formula, space group, method, static relative permittivity
hexagonal SrCaNCl, P63mc, PBEsol, 14.6